## Sc2Pt4ZnSi3 in P-4m2
r2SCAN results
scandium 3d density of states at the Fermi energy per eV per scandium atom: 0.90
platinum 5d density of states at the Fermi energy per eV per platinum atom: 0.47
zinc 3d density of states at the Fermi energy per eV per zinc atom: 0.017
silicon 3p density of states at the Fermi energy per eV per silicon atom: 0.40

## CaGe2Pd in No. 71
r2SCAN results
calcium 3d density of states at the Fermi energy per eV per calcium atom: 0.31
palladium 4d density of states at the Fermi energy per eV per palladium atom: 0.18
germanium 4s density of states at the Fermi energy per eV per germanium atom: 0.034
germanium 4p density of states at the Fermi energy per eV per germanium atom: 0.37

## Co2PSn in No. 59
r2SCAN results
cobalt 3d density of states at the Fermi energy per eV per cobalt atom: 0.60
tin 5s density of states at the Fermi energy per eV per tin atom: 0.047
tin 5p density of states at the Fermi energy per eV per tin atom: 0.16
phosphorus 3p density of states at the Fermi energy per eV per phosphorus atom: 0.20

## HfCuBi in I4/mmm
r²SCAN+rVV10 results
hafnium 5d density of states at the Fermi energy per eV per hafnium atom: 0.77
copper 3d density of states at the Fermi energy per eV per copper atom: 0.071
bismuth 6s density of states at the Fermi energy per eV per bismuth atom: 0.020
bismuth 6p density of states at the Fermi energy per eV per bismuth atom: 0.17

## TbCd in Pm-3m
r2SCAN results
terbium 5d density of states at the Fermi energy per eV per terbium atom: 1.75
cadmium 4d density of states at the Fermi energy per eV per cadmium atom: 0.032

## La3Mg2Sb6 in No. 12
r²SCAN+rVV10 results
lanthanum 5d density of states at the Fermi energy per eV per lanthanum atom: 0.12
lanthanum 4f density of states at the Fermi energy per eV per lanthanum atom: 0.040
antimony 5s density of states at the Fermi energy per eV per antimony atom: 0.014
antimony 5p density of states at the Fermi energy per eV per antimony atom: 0.13

## BaCaMg2Ge2 in P-3m1
r2SCAN results
barium 5d density of states at the Fermi energy per eV per barium atom: 0.20
calcium 3d density of states at the Fermi energy per eV per calcium atom: 0.064
germanium 4s density of states at the Fermi energy per eV per germanium atom: 0.005
germanium 4p density of states at the Fermi energy per eV per germanium atom: 0.094

## In3La2Zn in No. 25
r2SCAN results
lanthanum 5d density of states at the Fermi energy per eV per lanthanum atom: 1.11
lanthanum 4f density of states at the Fermi energy per eV per lanthanum atom: 0.078
zinc 3d density of states at the Fermi energy per eV per zinc atom: 0.011
indium 5s density of states at the Fermi energy per eV per indium atom: 0.012
indium 5p density of states at the Fermi energy per eV per indium atom: 0.27

## La2In3Sn3 in Pmmm
r2SCAN results
lanthanum 5d density of states at the Fermi energy per eV per lanthanum atom: 0.43
lanthanum 4f density of states at the Fermi energy per eV per lanthanum atom: 0.14
indium 5s density of states at the Fermi energy per eV per indium atom: 0.10
indium 5p density of states at the Fermi energy per eV per indium atom: 0.31
tin 5s density of states at the Fermi energy per eV per tin atom: 0.058
tin 5p density of states at the Fermi energy per eV per tin atom: 0.35

## NaPd6InO8 in Pm-3
r2SCAN results
palladium 4d density of states at the Fermi energy per eV per palladium atom: 0.31
indium 5s density of states at the Fermi energy per eV per indium atom: 0.00
indium 5p density of states at the Fermi energy per eV per indium atom: 0.00
oxygen 2p density of states at the Fermi energy per eV per oxygen atom: 0.057

## La2Pt2Ag3 in C2/m
r2SCAN results
lanthanum 5d density of states at the Fermi energy per eV per lanthanum atom: 0.65
lanthanum 4f density of states at the Fermi energy per eV per lanthanum atom: 0.071
platinum 5d density of states at the Fermi energy per eV per platinum atom: 0.18
silver 4d density of states at the Fermi energy per eV per silver atom: 0.040

## FeNi5 in No. 12
r2SCAN results
iron 3d density of states at the Fermi energy per eV per iron atom: 0.49
nickel 3d density of states at the Fermi energy per eV per nickel atom: 0.84